{"compound": "D88 Zr₅Si₃", "system": "compare: mixture", "method": "PBE against the same mixture", "energy in PBE above the mixture of its competing phases [meV per atom]": 24}
{"compound": "Cl4 Co1 K1", "space_group": "C2/c", "method": "r²SCAN+rVV10", "computed band gap [eV]": 1.77}
{"compound": "Au3 Bi4 La3", "space_group": "I-43d", "method": "r2SCAN", "formation energy [eV per atom]": -0.94}
{"compound": "Ti2H3", "space_group": "P42/nnm", "method": "PBE", "density [g/cm³]": 3.93, "energy above competing phases [meV/atom]": 10, "cohesive energy [eV/atom]": 3.91, "states at Fermi level [per eV per atom]": 0.78}
{"compound": "F6 Lu1 Na1 Rb2", "space_group": "Fm-3m", "method": "HSE06", "computed band gap [eV]": 8.50}
{"compound": "Ba2UTiO6", "space_group": "Immm", "method": "r²SCAN+U", "remark": "the magnetic order is undecided", "largest atomic moment [μB]": 0.94, "magnetisation [T]": 0.16, "lead of parallel spins over the best other order [meV per magnetic atom]": 1}
{"compound": "Cl4 Fe1 Rb1", "space_group": "I4₁/a", "method": "r²SCAN+rVV10", "largest atomic moment [μB]": 3.80, "magnetisation [T]": 0.00, "lead of parallel spins over the best other order [meV per magnetic atom]": -2}
{"compound": "Hg1 Mg2 P2", "space_group": "R-3m", "method": "r²SCANh", "formation energy [eV per atom]": -0.49}
{"compound": "CrThS3", "space_group": "Pnma", "method": "a test of r²SCAN's magnetic order (no splitting calculated)", "mean altermagnetic splitting in HSE06 [eV]": 0.000}
{"compound": "Cl1 Sb1 Te1", "space_group": "P3m1", "method": "r2SCAN", "volume [Å³ per atom]": 32.6}
{"compound": "Bi2O3", "space_group": "R-3c", "method": "r²SCAN+rVV10", "formation energy [eV per atom]": -1.31, "measured": "Bi2O3 (α, P21/c): formation enthalpy = -571 kJ/mol (298 K)"}
{"compound": "CuTiCl6", "space_group": "P2", "method": "r²SCAN+U+rVV10", "formation energy [eV per atom]": -1.28}
{"compound": "Cr2ThSi2O8", "space_group": "P422", "method": "r²SCAN+U", "largest atomic moment [μB]": 2.79, "magnetisation [T]": 0.00, "lead of parallel spins over the best other order [meV per magnetic atom]": -414}
{"compound": "F7 Lu1 Te1", "space_group": "Cmme", "method": "r²SCAN+D4", "volume [Å³ per atom]": 14.2}
{"compound": "CuGeI3", "space_group": "P3m1", "method": "HSE06", "computed band gap [eV]": 1.46}
{"compound": "Br6 Cs1 Fe1 Sb1", "space_group": "P-1", "method": "r²SCAN+rVV10", "density [g/cm³]": 4.29, "energy above competing phases [meV/atom]": 47, "cohesive energy [eV/atom]": 2.92}
{"compound": "Ge1 O6 Th1 Ti1", "space_group": "Cm", "system": "element: Th", "method": "PBEsol, harmonic", "lowest optical phonon at Γ (negative if imaginary) by PBEsol [cm⁻¹]": 118, "highest phonon at Γ without the LO shift by PBEsol [cm⁻¹]": 751, "lowest phonon among the waves that double the cell (negative if imaginary) by PBEsol [cm⁻¹]": 49, "most imaginary phonon (negative, or 0 if there is none) by PBEsol [cm⁻¹]": 0, "top of the phonon spectrum by PBEsol [cm⁻¹]": 763, "mean phonon frequency by PBEsol [cm⁻¹]": 364}
{"compound": "Be2 Hf1 Mn1 Ni2", "space_group": "Cmmm", "method": "r2SCAN", "volume [Å³ per atom]": 11.9}
{"compound": "CsSnI₂Br perovskite", "space_group": "P4/mmm", "method": "r²SCAN+rVV10", "formation energy [eV per atom]": -1.14}
{"compound": "Al2 Cu1 O4", "space_group": "I4₁/amd", "method": "r2SCAN", "mass that the first step gives off as O2 [%]": 4.4}
{"compound": "NaFeS2", "space_group": "R-3m", "method": "r²SCAN+rVV10", "density [g/cm³]": 3.29, "energy above competing phases [meV/atom]": 77, "cohesive energy [eV/atom]": 3.89}
{"compound": "Bi1 F7 In1 Tl1", "space_group": "Cm", "method": "r²SCAN+rVV10", "volume [Å³ per atom]": 15.2}
{"compound": "Ga1 Mn3 N1", "space_group": "Pm-3m", "method": "r2SCAN", "density [g/cm³]": 6.51, "energy above competing phases [meV/atom]": -17, "cohesive energy [eV/atom]": 3.87, "states at Fermi level [per eV per atom]": 0.53}
{"compound": "Mn1 O4 V1", "space_group": "C2/m", "method": "HSE06", "band gap by HSE06 [eV]": 2.74}
{"compound": "ilmenite-type NiMnO3", "space_group": "R-3", "method": "PBE", "largest atomic moment [μB]": 2.25, "magnetisation [T]": 0.25, "lead of parallel spins over the best other order [meV per magnetic atom]": -189, "measured": "ordered moment = 2.2 μB (for Mn, neutron diffraction), saturation magnetisation = 0.126 T (ilmenite, 298 K)"}
{"compound": "InVI3", "space_group": "R3c", "method": "r2SCAN", "volume [Å³ per atom]": 35.8}
{"compound": "B1 Pt1", "space_group": "P-6m2", "method": "PBE", "magnetic moment [μB per atom]": 0.00}
{"compound": "Li4 Sn1", "space_group": "Fm-3m", "method": "r2SCAN", "formation energy [eV per atom]": -0.23}
{"compound": "O3 Tl2 V1", "space_group": "P2₁/m", "method": "r²SCAN+U", "formation energy [eV per atom]": -1.64}
{"compound": "Sc2RhIr4AlB2", "space_group": "P4/mbm", "method": "r2SCAN", "volume [Å³ per atom]": 13.2}
{"compound": "Cl6 Ni1 Ti1", "space_group": "R-3", "method": "r²SCAN+U", "magnetic moment [μB per atom]": 0.00}
{"compound": "ScCrO3", "space_group": "R3c", "method": "r²SCAN+U", "density [g/cm³]": 4.56, "energy above competing phases [meV/atom]": 34}